Task: estimate the rev-vdW-DF2 result for the elementary step CH3C(N)NH2* + * → CH3C(N)NH* + H* on Co(0001) (remark: this method missed its lab check).
Answer: activation barrier from the adsorbed reactant 1.01 eV

Task: estimate the PBEsol at r2SCAN's lattice result for a Si dopant on a Ga site paired with H in an interstitial position in wurtzite GaN (charge 0, Cs symmetry, local vibrational mode: the 3rd highest of 11).
Answer: harmonic wavenumber 1283 cm-1

Task: estimate the LDA on r2SCAN+rVV10 geometries result for an isolated slab with 6 metal-atom layers built from bulk antipolar Pbca Hf0.5Zr0.5O2 in the (100) orientation (Miller indices referred to a 10.0 × 5.2 × 5.1 Å cell, alternating Hf and Zr planes, 2 O replaced by NH per 27 Å² cell on each surface) (remark: not checked against measurements).
Answer: surface energy (mean of both faces, relative to the crystal and free NH3 and H2O at 0 K) 2.97 J/m², energy relative to the bulk monoclinic (P21/c) phase and free NH3 and H2O at 0 K 845.6 meV per cation, energy of the crystal that it was cut from relative to the bulk monoclinic (P21/c) phase 26.8 meV per cation and energy change from the bare film (per O replaced by NH, taking up NH3 and giving off H2O, negative if favorable) 0.758 eV

Q: What does HSE06 give for substitutional Bi in diamond (C) (remark: a charge may not be stable; this method missed its lab check)?
A: The lowest stable charge is -1 e.

Task: estimate the r²SCAN result for Mo self-diffusion along the coincidence interface of Mo(110) with N-terminated wurtzite AlN(000-1) (coincidence-site match of 6:5 surface cells, θ = 19.5°, AlN strain 1.4%, -0.6%) (remark: this method missed its lab check; an idealized interface).
Answer: migration barrier of the Mo vacancy (along [-111]) 1.37 eV, migration barrier of the Mo vacancy (along [1-12]) 1.37 eV, migration barrier of the Mo self-interstitial (along [-111]) 0.57 eV and migration barrier of the Mo self-interstitial (along [1-12]) 1.03 eV

Task: estimate the RPBE result for Ta segregated at the fcc Cu Σ5 (210)[001] symmetric tilt GB (boundary loaded with 1.17 solute atoms per nm²) (remark: the same calculation in r2SCAN missed its lab check).
Answer: segregation energy from its most stable site in bulk Cu (negative if bound) (most stable site) -0.39 eV

Task: estimate the scalar-relativistic PBE0 result for an isolated pair of neutral B and Mg atoms (lowest electronic state found, head-on collision, by centre-of-mass energy) (remark: not checked against measurements).
Answer: distance of closest approach (at 1000 eV) 0.2473 Å and distance of closest approach (at 3000 eV) 0.133 Å

Q: What does transition-state theory on r2SCAN+rVV10 give for the reaction Hf(NMe2)4 → C8H23HfN4* + H* (by C-H scission; Hf(NMe2)4 = tetrakis(dimethylamido)hafnium) at a full inhibitor layer of benzaldehyde (bound by benzaldehyde → C7H5O* + ½ H2; 2.0 per nm²) on bare W(110) (1.48 nm² cell, gas at 10 Pa) (remark: not checked against measurements; with estimated vibrations)?
A: The Arrhenius activation energy of the reaction from the adsorbed state (250 °C) is 0.52 eV, the log10 of the prefactor of the reaction from the adsorbed state in s⁻¹ (250 °C) is 13.1, the log10 of the rate constant of the reaction from the adsorbed state in s⁻¹ (250 °C) is 8.1, the log10 of the reverse rate constant in s⁻¹ (250 °C) is 3.2 and the log10 of the reaction probability per collision (250 °C) is -5.6.

Task: estimate the r²SCAN result for a Si dangling bond (backed by two Si and one O) with added H near the interface of La-doped HfO2/SiO2 on Si(001) (distance from interface 4 0.4 Å, within Si, underside (001) face adjoining SiO2) (remark: one site in one model; a lower structure may be missing; the same calculation in HSE06 missed its lab check).
Answer: passivation reaction energy (negative if exothermic) exchanging atoms with H2 molecules (Fermi level at mid-gap of Si) -1.33 eV

Q: What does DD-PBE0 on r2SCAN+rVV10 geometries give for TiO2 (rutile phase, 16-f.u. supercell, 1 Ti replaced with Te) (stress-free, space group Fmm2) (remark: not checked against measurements; its symmetry isn't settled)?
A: The calculated band gap is 1.99 eV.

Task: estimate the r²SCAN result for an extra Al atom in organosilicate glass (SiCOH) whose bridges are one-quarter CH2 (in charge state +1, E_F = (E_VBM + E_CBM)/2, averaged over the most favourable site per cell) (remark: not checked against measurements; the glass is a bond-switching model).
Answer: solution energy (against bulk Al) 0.95 eV and solution energy (against a free Al atom) -2.63 eV

Q: What does r2SCAN-D4//PBE0-D3(BJ) give for the gas-phase reaction SiH3OCH(CH2N(CH3)2)(CH3) → SiH3OC(CH2)(CH3) + HN(CH3)2 (remark: not checked against measurements)?
A: The reaction enthalpy at 298 K is 65.4 kJ/mol.

Q: What does r2SCAN on HSE06 geometries give for substitutional Mo in diamond cubic Si [Fd-3m] (charge 0, spin 1, about Td symmetry, nucleus: Si with 3 Si at 2.35 Å and 1 Mo at 2.45 Å, 2.45 Å from the atom with the most spin, mean of 4 alike)?
A: The net spin on the atom (in its Voronoi cell) is 0.007 electrons.

Task: estimate the transition-state theory on r2SCAN+rVV10 result for the reaction Hf(NMe2)4 → C8H23HfN4* + H* (by C-H scission; Hf(NMe2)4 = tetrakis(dimethylamido)hafnium) at a full inhibitor layer of acetic acid (bound by AcOH + OH* → C2H3O2* + H2O; 3.8 per nm²) on disordered RuO2 adlayer on Ru(0001) with surface OH coverage of 3.8 per nm² (model of native RuOx on Ru) (supercell area 1.57 nm², p_gas = 10 Pa) (remark: not checked against measurements; one patch of a glass that a learned potential made; with estimated vibrations).
Answer: log10 of the prefactor of the reaction from the adsorbed state in s⁻¹ (250 °C) 13.1 and log10 of the rate constant of the reaction from the adsorbed state in s⁻¹ (250 °C) 0.2

Q: What does r2SCAN-D4//ωB97X-D3(BJ) give for the gas-phase oxidative addition Rh(MeCp) + H2 → RhH2(MeCp) (remark: the same calculation in ωB97M-V missed its lab check on transition metals' reaction enthalpies)?
A: The reaction enthalpy at 298 K is -153.9 kJ/mol.

Task: estimate the r2SCAN+rVV10 result for a suspended 8-cation-layer-thick TiO2 membrane cut parallel to the (100) plane of anatase (I41/amd) (2 adsorbed NH3 per face in a 2×1 cell (72 Å²)) (remark: not checked against measurements; sensitive to the arrangement of H).
Answer: magnitude of the difference between its faces' vacuum levels 0.00 eV and change in ionisation energy from the bare film (from the bulk band edge, mean of both faces) -1.26 eV

Q: What does HSE06 give for an As dopant on a Si site paired with a N dopant on an O site in alpha-quartz O2Si (charge +1, spin 1/2, about C1 symmetry, nucleus: Si with 3 O at 1.59 to 1.60 Å and 1 N at 1.76 Å, 1.76 Å from the atom with the most spin) (remark: the isotropic part lacks core polarization)?
A: The isotropic ²⁹Si hyperfine coupling a is 31.3 MHz and the axial ²⁹Si hyperfine coupling b (A∥ = a + 2b) is -0.27 MHz.

Q: What does r2SCAN on r2SCAN+rVV10 geometries give for the reaction Si-Si + HF → Si-F + H-Si of one molecule with one Si-Si bond in silicon (amorphous, hydrogenated, 10 at.% H, cell formula H12Si108) (single site chosen for low TS energy: bond length 2.45 Å, attacked Si bound to 4 Si, leaving Si bound to 4 Si at 102°, 114° and 118° to the reacting bond) (remark: barely checked against measurements; a learned potential made the glass; other bonds change too; some cells of the glass have a lower form; probably about 0.2 eV too low, to judge by coupled cluster on molecules; the highest of 4 saddles; a higher saddle may lie on the way)?
A: The transition-state energy (relative to the free gas and the empty glass) is 0.73 eV.

Task: estimate the HSE06 on r2SCAN+rVV10 geometries result for polar orthorhombic (Pca21) Hf0.5Zr0.5O2 with Ce on 6.25% of the cation sites ((001) film at -2% biaxial strain, one quasi-random Hf15Zr15Ce2O64 cell, uniform polarization reversal with the polar and spacer layers swapping roles).
Answer: calculated band gap (at the transition state) 4.24 eV

Task: estimate the a collision-limit estimate on ωB97M-V//PBE0-D3(BJ) with Lindemann falloff result for the gas-phase reaction Rh(CH2CHCH2)3 → Rh(CH2CHCH2)2 + CH2CHCH2 (remark: not checked against measurements; unsure, as CCSD(T) disagrees).
Answer: log10 of an upper bound on the rate constant in s⁻¹ (300 °C, in 100 Pa of N2) 1.0

Task: estimate the r2SCAN on HSE06 geometries result for the Si vacancy in hafnon (HfO4Si) (charge +1, spin 3/2, about Cs symmetry, nucleus: Hf with 8 O at 2.11 to 2.22 Å, 4.63 Å from the atom with the most spin) (remark: this charge is never the stable one; a lower, rearranged state exists; the state is in doubt; the ground state is unsure; the isotropic part lacks core polarization).
Answer: isotropic ¹⁷⁷Hf hyperfine coupling a -4.91 MHz and axial ¹⁷⁷Hf hyperfine coupling b (A∥ = a + 2b) -0.25 MHz

Q: What does ωB97M-V//r2SCAN+rVV10 give for (dimethylamino)trimethylsilane adsorbed on bare amorphous Al2O3 surface (1.11 nm² supercell) (remark: not checked against measurements; one patch of a glass that a learned potential made)?
A: The molecular adsorption energy (negative if bound) is -1.99 eV.

Task: estimate the r²SCAN result for an O atom (bonded to 2 In, 1 Ga and 1 Zn; 3.15 Å from the defect) at an O vacancy (charge +2; the missing O was bonded to 1 In, 1 Ga and 2 Zn; nearest metals Zn at 1.7 Å, In at 2.3 Å, Ga at 2.5 Å, Zn at 3.1 Å and Zn at 3.3 Å) in amorphous 1:1:2 indium-gallium-zinc oxide (remark: not checked against measurements; a learned potential made the glass; includes a lasting rearrangement of the glass; without the cell's charged background, about 0.2 eV higher per unit of positive charge; with the core hole its sign may differ).
Answer: initial-state O 1s binding-energy shift (relative to its element's mean in the defect-free film) -0.08 eV and initial-state O 1s binding-energy shift (relative to the same atom without the defect) 0.51 eV

Task: estimate the RPBE//rev-vdW-DF2 result for an adlayer of CH3C on Si-terminated CoSi2(111) (1.12 nm² cell) (remark: not checked against measurements; lies above a mixture of thinner and denser layers in rev-vdW-DF2).
Answer: mean formation energy per adsorbate (1.8 per nm², against CH4(g) and H2(g)) 3.00 eV

Task: estimate the RPBE-D3//r2SCAN+rVV10 result for H adatom on amorphous HfO2 with 6.7 OH/nm² (surface concentration 0.84E14 cm-2) (remark: not checked against measurements; one small patch, and a learned potential made the glass).
Answer: adsorption energy (negative if bound) -0.58 eV and adsorption energy (against half a free H2 molecule) 1.71 eV

Task: estimate the LAK ΔSCF on r2SCAN geometries result for an O atom (neighbours Zn at 1.99 Å (which has 5 O), In at 2.00 Å (5 O), In at 2.05 Å (5 O)) in amorphous In-Ga-Zn oxide (In:Ga:Zn = 10:1:1) (defect-free, quenched sample 2) (remark: not checked against measurements; a learned potential made the glass).
Answer: core-level O 1s binding-energy shift (relative to its element's mean in the defect-free film) -0.22 eV

Task: estimate the r²SCAN result for an O atom (bonded to 3 In and 1 Ga at 1.83 to 2.61 Å) in amorphous 2:2:1 indium-gallium-zinc oxide (defect-free quenched configuration #4) (remark: such values missed their lab check; a learned potential made the glass; the sign means little, as η is near 1).
Answer: quadrupole coupling C_Q of ¹⁷O -2.71 MHz and field-gradient asymmetry η 0.99

Q: What does r2SCAN+rVV10 give for calcium- and silicon-codoped wurtzite AlN, with 16.7% and 16.7% of cation sites occupied, respectively ((0001) film, -3% epitaxial strain, one Al32Ca8Si8N48 SQS supercell, single-domain state) (remark: functionals disagree widely)?
A: The clamped-ion piezoelectric constant e33 is -0.58 C/m² and the internal-strain part of the piezoelectric constant e33 is 1.05 C/m².

Task: estimate the ωB97M-V//ωB97X-D3(BJ) result for the gas-phase dissociation InPhCl2⁻ → InCl2⁻ + Ph (remark: not checked against measurements).
Answer: dissociation energy at 0 K 1.56 eV

Q: What does B2GP-PLYP-D3(BJ)//ωB97X-D3(BJ) give for the gas-phase dissociative electron attachment e⁻ + SeH(NHMe) → Se(NHMe)⁻ + H (remark: not checked against measurements)?
A: The thermochemical threshold energy at 0 K is 1.35 eV.

Q: What does DD-r2SCAN give for a Rh dopant on an In site in cubic In2O3 (lowest formation energy configuration for each q) (remark: the supercell may bias an open shell's anisotropy; not checked against measurements)?
A: The lowest principal value of the elastic dipole (positive if it expands the crystal) (charge +2, Fermi level at the valence band top) is -7.3 eV, the middle principal value of the elastic dipole (positive if it expands the crystal) (charge +2, Fermi level at the valence band top) is -4.4 eV and the highest principal value of the elastic dipole (positive if it expands the crystal) (charge +2, Fermi level at the valence band top) is -2.0 eV.

Task: estimate the rev-vdW-DF2 result for As replacing one Ni atom at a depth of 3.8 Å in Ni-terminated δ-Ni2Si(100) (indexed with b < a < c, As off-site after relaxation) (remark: this method missed its lab check on pure metals; the clean slab may be magnetic; a host atom moved far off its site).
Answer: substitution energy (As taken from gaseous AsH3 minus 3/2 H2, Ni returned to ferromagnetic solid Ni) 0.99 eV